DFT-r2SCAN gives a Zn atom (bonded to 4 O; 3.28 Å from the defect) at interstitial H (charge -1; as H on metal; nearest metals Zn at 1.7 Å, Zn at 1.8 Å, Zn at 2.7 Å, Zn at 3.0 Å and Zn at 3.3 Å) in amorphous gallium zinc oxide with an atomic Ga:Zn ratio of 1:2 (remark: not checked against measurements; a learned potential made the glass; usually not the lowest form at this charge; includes a lasting rearrangement of the glass; without the cell's charged background, about 0.2 eV higher per unit of positive charge; with the core hole its sign may differ) an initial-state Zn 1s binding-energy shift (relative to its element's mean in the defect-free film) of -0.32 eV and an initial-state Zn 1s binding-energy shift (relative to the same atom without the defect) of 0.11 eV.
DFT-r2SCAN predicts that a Zn atom (bonded to 4 O; 3.52 Å from the defect) at an O vacancy holding one H (charge +1; as H on metal; the missing O was bonded to 1 Ga and 2 Zn; nearest metals Zn at 1.7 Å, Zn at 1.8 Å, Ga at 2.9 Å, Zn at 3.0 Å and Zn at 3.5 Å) in amorphous gallium zinc oxide with an atomic Ga:Zn ratio of 1:5 (remark: not checked against measurements; a learned potential made the glass; without the cell's charged background, about 0.2 eV higher per unit of positive charge; with the core hole its sign may differ) has an initial-state Zn 1s binding-energy shift (relative to its element's mean in the defect-free film) of -0.33 eV and an initial-state Zn 1s binding-energy shift (relative to the same atom without the defect) of 0.08 eV.
DFT-r2SCAN gives a Zn atom (bonded to 3 O; 2.37 Å from the defect) at interstitial H (charge -1; as a hydroxyl; nearest metals Zn at 2.4 Å, Zn at 2.5 Å, Ga at 2.6 Å, Zn at 2.7 Å and Ga at 2.9 Å) in amorphous Ga-Zn oxide (Ga:Zn = 1:1) (remark: not checked against measurements; a learned potential made the glass; metals trap two of the electrons; without the cell's charged background, about 0.2 eV higher per unit of positive charge; with the core hole its sign may differ) an initial-state Zn 1s binding-energy shift (relative to its element's mean in the defect-free film) of 1.19 eV and an initial-state Zn 1s binding-energy shift (relative to the same atom without the defect) of 0.42 eV.
DFT-r2SCAN predicts that a Zn atom (bonded to 4 O; 2.93 Å from the defect) at an O vacancy (charge +2; the missing O was bonded to 2 In and 2 Zn; nearest metals In at 2.0 Å, In at 2.2 Å, Zn at 2.6 Å, Zn at 2.9 Å and Zn at 3.1 Å) in amorphous In-Ga-Zn oxide (In:Ga:Zn = 3:1:1) (remark: not checked against measurements; a learned potential made the glass; includes a lasting rearrangement of the glass; without the cell's charged background, about 0.2 eV higher per unit of positive charge; with the core hole its sign may differ) has an initial-state Zn 1s binding-energy shift (relative to its element's mean in the defect-free film) of -0.20 eV and an initial-state Zn 1s binding-energy shift (relative to the same atom without the defect) of 0.09 eV.
DFT-r2SCAN predicts that a Zn atom (bonded to 4 O; 3.73 Å from the defect) at an O vacancy (charge 0; the missing O was bonded to 2 In and 2 Zn; nearest metals In at 1.2 Å, Zn at 2.0 Å, In at 2.5 Å, Zn at 2.7 Å and Zn at 3.6 Å) in amorphous indium zinc oxide with an atomic In:Zn ratio of 1:5 (remark: not checked against measurements; a learned potential made the glass; with the core hole its sign may differ) has an initial-state Zn 1s binding-energy shift (relative to its element's mean in the defect-free film) of -0.19 eV and an initial-state Zn 1s binding-energy shift (relative to the same atom without the defect) of 0.00 eV.
DFT-r2SCAN gives a Zn atom (bonded to 3 O; 3.98 Å from the defect) at interstitial H (charge -1; as a hydroxyl; nearest metals Zn at 2.3 Å, Zn at 2.5 Å, Zn at 2.7 Å, In at 2.7 Å and In at 2.7 Å) in amorphous indium zinc oxide with an atomic In:Zn ratio of 1:3 (remark: not checked against measurements; a learned potential made the glass; it may ionize in a larger cell; metals trap two of the electrons, and in HSE06 such forms are almost never as stable as charge +1; without the cell's charged background, about 0.2 eV higher per unit of positive charge; with the core hole its sign may differ) an initial-state Zn 1s binding-energy shift (relative to its element's mean in the defect-free film) of 0.25 eV and an initial-state Zn 1s binding-energy shift (relative to the same atom without the defect) of -0.02 eV.
DFT-r2SCAN gives a Zn atom (neighbours O at 1.93, 1.99 and 2.04 Å; H at 1.62 Å; nearest metal Zn at 2.81 Å; 1.62 Å from the defect) at an O vacancy holding one H (charge +1; as H on metal; the missing O was bonded to 2 In and 2 Zn; nearest metals Zn at 1.8 Å, Zn at 2.0 Å, In at 2.1 Å, In at 3.0 Å and In at 3.7 Å) in amorphous indium zinc oxide with an atomic In:Zn ratio of 2:1 (remark: not checked against measurements; a learned potential made the glass; includes a lasting rearrangement of the glass; without the cell's charged background, about 0.2 eV higher per unit of positive charge; with the core hole its sign may differ) an initial-state Zn 1s binding-energy shift (relative to its element's mean in the defect-free film) of 0.81 eV and an initial-state Zn 1s binding-energy shift (relative to the same atom without the defect) of 0.66 eV.
DFT-r2SCAN gives a Zn atom (bonded to 4 O and 1 H; to 5 O without the defect; 1.68 Å from the defect) at interstitial H (charge -1; as H on metal; nearest metals Zn at 1.7 Å, Zn at 1.7 Å, In at 3.2 Å, In at 3.2 Å and Zn at 3.5 Å) in amorphous In-Ga-Zn oxide (In:Ga:Zn = 2:1:2) (remark: not checked against measurements; a learned potential made the glass; usually not the lowest form at this charge; without the cell's charged background, about 0.2 eV higher per unit of positive charge; with the core hole its sign may differ) an initial-state Zn 1s binding-energy shift (relative to its element's mean in the defect-free film) of -0.07 eV and an initial-state Zn 1s binding-energy shift (relative to the same atom without the defect) of 0.17 eV.
DFT-r2SCAN predicts that a Zn atom (bonded to 4 O; 2.50 Å from the defect) at interstitial H (charge -1; as H on metal; nearest metals Zn at 1.6 Å, Zn at 1.8 Å, Zn at 2.5 Å, In at 2.9 Å and Zn at 3.3 Å) in amorphous In-Zn oxide (In:Zn = 1:2) (remark: not checked against measurements; a learned potential made the glass; usually not the lowest form at this charge; without the cell's charged background, about 0.2 eV higher per unit of positive charge; with the core hole its sign may differ) has an initial-state Zn 1s binding-energy shift (relative to its element's mean in the defect-free film) of 0.12 eV and an initial-state Zn 1s binding-energy shift (relative to the same atom without the defect) of 0.09 eV.
DFT-r2SCAN predicts that a Zn atom (bonded to 4 O; 3.82 Å from the defect) at an O vacancy (charge 0; the missing O was bonded to 2 In and 1 Zn; nearest metals Zn at 1.3 Å, In at 2.1 Å, In at 2.2 Å, Ga at 2.9 Å and Ga at 3.0 Å) in amorphous In-Ga-Zn-O (In:Ga:Zn = 2:1:3) (remark: not checked against measurements; a learned potential made the glass; with the core hole its sign may differ) has an initial-state Zn 1s binding-energy shift (relative to its element's mean in the defect-free film) of -0.12 eV and an initial-state Zn 1s binding-energy shift (relative to the same atom without the defect) of -0.01 eV.
DFT-r2SCAN gives a Zn atom (bonded to 5 O; 3.86 Å from the defect) at interstitial H (charge +1; as a hydroxyl; nearest metals In at 2.3 Å, In at 2.5 Å, In at 2.6 Å, Zn at 2.7 Å and In at 2.8 Å) in amorphous In-Ga-Zn oxide (In:Ga:Zn = 3:2:1) (remark: not checked against measurements; a learned potential made the glass; without the cell's charged background, about 0.2 eV higher per unit of positive charge; with the core hole its sign may differ) an initial-state Zn 1s binding-energy shift (relative to its element's mean in the defect-free film) of 0.15 eV and an initial-state Zn 1s binding-energy shift (relative to the same atom without the defect) of 0.04 eV.
DFT-r2SCAN predicts that a Zn atom (bonded to 4 O; 3.48 Å from the defect) at an O vacancy (charge +2; the missing O was bonded to 2 In, 1 Ga and 1 Zn; nearest metals In at 2.1 Å, Ga at 2.4 Å, In at 2.7 Å, Zn at 2.7 Å and In at 3.5 Å) in amorphous In-Ga-Zn oxide (In:Ga:Zn = 2:1:1) (remark: not checked against measurements; a learned potential made the glass; without the cell's charged background, about 0.2 eV higher per unit of positive charge; with the core hole its sign may differ) has an initial-state Zn 1s binding-energy shift (relative to its element's mean in the defect-free film) of 0.16 eV and an initial-state Zn 1s binding-energy shift (relative to the same atom without the defect) of -0.08 eV.
DFT-r2SCAN gives a Zn atom (bonded to 3 O and 1 H; to 4 O without the defect; 1.64 Å from the defect) at interstitial H (charge -1; as H on metal; nearest metals Zn at 1.6 Å, Zn at 1.6 Å, In at 2.9 Å, In at 2.9 Å and In at 3.2 Å) in amorphous indium zinc oxide with an atomic In:Zn ratio of 1:1 (remark: not checked against measurements; a learned potential made the glass; usually not the lowest form at this charge; includes a lasting rearrangement of the glass; without the cell's charged background, about 0.2 eV higher per unit of positive charge; with the core hole its sign may differ) an initial-state Zn 1s binding-energy shift (relative to its element's mean in the defect-free film) of 0.49 eV and an initial-state Zn 1s binding-energy shift (relative to the same atom without the defect) of 0.29 eV.
DFT-r2SCAN gives a Zn atom (bonded to 4 O; 2.98 Å from the defect) at interstitial H (charge -1; as a hydroxyl; nearest metals Ga at 2.4 Å, Ga at 2.6 Å, Ga at 2.9 Å, Zn at 3.0 Å and Ga at 3.1 Å) in amorphous gallium zinc oxide with an atomic Ga:Zn ratio of 2:1 (remark: not checked against measurements; a learned potential made the glass; metals trap two of the electrons; without the cell's charged background, about 0.2 eV higher per unit of positive charge; with the core hole its sign may differ) an initial-state Zn 1s binding-energy shift (relative to its element's mean in the defect-free film) of -0.07 eV and an initial-state Zn 1s binding-energy shift (relative to the same atom without the defect) of 0.00 eV.
DFT-r2SCAN gives a Zn atom (bonded to 3 O and 1 H; to 4 O without the defect; 1.65 Å from the defect) at an O vacancy holding one H (charge -1; as H on metal; the missing O was bonded to 1 In and 2 Zn; nearest metals Zn at 1.9 Å, Zn at 2.0 Å, In at 2.4 Å, In at 2.7 Å and Zn at 2.8 Å) in amorphous In-Ga-Zn-O (In:Ga:Zn = 5:1:6) (remark: not checked against measurements; a learned potential made the glass; metals trap two of the electrons, and in HSE06 such forms are almost never as stable as charge +1; without the cell's charged background, about 0.2 eV higher per unit of positive charge; with the core hole its sign may differ) an initial-state Zn 1s binding-energy shift (relative to its element's mean in the defect-free film) of 0.65 eV and an initial-state Zn 1s binding-energy shift (relative to the same atom without the defect) of 0.88 eV.
DFT-r2SCAN predicts that a Zn atom (bonded to 5 O; 3.62 Å from the defect) at an O vacancy with one H 3.5 Å away (charge -1; as H on metal; the missing O was bonded to 1 In and 2 Ga; the metals nearest to the vacant site are In at 1.5 Å, Ga at 1.7 Å, In at 2.6 Å, Ga at 2.9 Å and Ga at 3.2 Å) in amorphous In-Ga-Zn-O (In:Ga:Zn = 1:2:1) (remark: not checked against measurements; a learned potential made the glass; metals trap two of the electrons, and in HSE06 such forms are almost never as stable as charge +1; without the cell's charged background, about 0.2 eV higher per unit of positive charge; with the core hole its sign may differ) has an initial-state Zn 1s binding-energy shift (relative to its element's mean in the defect-free film) of -0.22 eV and an initial-state Zn 1s binding-energy shift (relative to the same atom without the defect) of -0.07 eV.
DFT-r2SCAN predicts that a Zn atom (bonded to 4 O; 3.92 Å from the defect) at an O vacancy with one H 2.5 Å away (charge -1; as H on metal; the missing O was bonded to 1 Ga and 2 Zn; the metals nearest to the vacant site are Zn at 1.3 Å, Ga at 1.7 Å, Ga at 2.8 Å, Zn at 2.9 Å and Zn at 3.4 Å) in amorphous In-Ga-Zn-O (In:Ga:Zn = 1:3:6) (remark: not checked against measurements; a learned potential made the glass; metals trap two of the electrons, and in HSE06 such forms are almost never as stable as charge +1; without the cell's charged background, about 0.2 eV higher per unit of positive charge; with the core hole its sign may differ) has an initial-state Zn 1s binding-energy shift (relative to its element's mean in the defect-free film) of -0.07 eV and an initial-state Zn 1s binding-energy shift (relative to the same atom without the defect) of -0.06 eV.
DFT-r2SCAN predicts that a Zn atom (bonded to 3 O; 3.50 Å from the defect) at an O vacancy holding one H (charge -1; as H on metal; the missing O was bonded to 2 Ga and 1 Zn; nearest metals Ga at 1.4 Å, Zn at 1.9 Å, Ga at 2.3 Å, Ga at 3.0 Å and Zn at 3.4 Å) in am-InGaZnO4 (remark: not checked against measurements; a learned potential made the glass; it may ionize in a larger cell; metals trap two of the electrons, and in HSE06 such forms are almost never as stable as charge +1; without the cell's charged background, about 0.2 eV higher per unit of positive charge; with the core hole its sign may differ) has an initial-state Zn 1s binding-energy shift (relative to its element's mean in the defect-free film) of 0.67 eV and an initial-state Zn 1s binding-energy shift (relative to the same atom without the defect) of -0.13 eV.
DFT-r2SCAN gives a Zn atom (bonded to 5 O; to 4 O without the defect; 2.94 Å from the defect) at interstitial H (charge -1; as a hydroxyl; nearest metals Zn at 2.3 Å, Zn at 2.5 Å, Zn at 2.5 Å, Zn at 2.6 Å and Ga at 2.9 Å) in amorphous In-Ga-Zn-O (In:Ga:Zn = 1:1:4) (remark: not checked against measurements; a learned potential made the glass; it may ionize in a larger cell; metals trap two of the electrons, and in HSE06 such forms are almost never as stable as charge +1; includes a lasting rearrangement of the glass; without the cell's charged background, about 0.2 eV higher per unit of positive charge; with the core hole its sign may differ) an initial-state Zn 1s binding-energy shift (relative to its element's mean in the defect-free film) of -0.30 eV and an initial-state Zn 1s binding-energy shift (relative to the same atom without the defect) of -0.10 eV.
DFT-r2SCAN gives a Zn atom (bonded to 4 O; to 5 O without the defect; 3.35 Å from the defect) at an O vacancy with one H 2.1 Å away (charge -1; as H on metal; the missing O was bonded to 2 Ga and 1 Zn; the metals nearest to the vacant site are Ga at 1.4 Å, Ga at 1.4 Å, Zn at 2.1 Å, In at 3.1 Å and Zn at 3.1 Å) in amorphous In-Ga-Zn-O (In:Ga:Zn = 1:1:2) (remark: not checked against measurements; a learned potential made the glass; metals trap two of the electrons, and in HSE06 such forms are almost never as stable as charge +1; without the cell's charged background, about 0.2 eV higher per unit of positive charge; with the core hole its sign may differ) an initial-state Zn 1s binding-energy shift (relative to its element's mean in the defect-free film) of 0.00 eV and an initial-state Zn 1s binding-energy shift (relative to the same atom without the defect) of 0.01 eV.
DFT-r2SCAN predicts that a Zn atom (neighbours O at 1.89, 1.99 and 2.05 Å; H at 1.64 Å; nearest metal In at 3.00 Å; 1.64 Å from the defect) at an O vacancy holding two H (charge 0; as two H on metals; the missing O was bonded to 3 In and 1 Zn; nearest metals In at 2.2 Å, Zn at 2.2 Å, In at 2.3 Å, In at 2.5 Å and Ga at 3.2 Å) in amorphous In-Ga-Zn oxide (In:Ga:Zn = 4:1:1) (remark: not checked against measurements; a learned potential made the glass; with the core hole its sign may differ) has an initial-state Zn 1s binding-energy shift (relative to its element's mean in the defect-free film) of -0.04 eV and an initial-state Zn 1s binding-energy shift (relative to the same atom without the defect) of 0.27 eV.
DFT-r2SCAN predicts that a Zn atom (bonded to 4 O and 1 H; to 4 O without the defect; 1.86 Å from the defect) at interstitial H (charge -1; as H on metal; nearest metals Ga at 1.7 Å, Zn at 1.9 Å, Zn at 2.6 Å, Ga at 3.1 Å and Ga at 3.3 Å) in amorphous In-Ga-Zn-O (In:Ga:Zn = 1:4:1) (remark: not checked against measurements; a learned potential made the glass; usually not the lowest form at this charge; without the cell's charged background, about 0.2 eV higher per unit of positive charge; with the core hole its sign may differ) has an initial-state Zn 1s binding-energy shift (relative to its element's mean in the defect-free film) of 0.05 eV and an initial-state Zn 1s binding-energy shift (relative to the same atom without the defect) of -0.08 eV.
DFT-r2SCAN predicts that a Zn atom (bonded to 4 O; 3.23 Å from the defect) at an O vacancy (charge +2; the missing O was bonded to 3 In; nearest metals In at 2.5 Å, In at 2.6 Å, In at 3.0 Å, Zn at 3.2 Å and Zn at 3.4 Å) in amorphous In-Ga-Zn-O (In:Ga:Zn = 3:1:2) (remark: not checked against measurements; a learned potential made the glass; without the cell's charged background, about 0.2 eV higher per unit of positive charge; with the core hole its sign may differ) has an initial-state Zn 1s binding-energy shift (relative to its element's mean in the defect-free film) of 0.42 eV and an initial-state Zn 1s binding-energy shift (relative to the same atom without the defect) of 0.13 eV.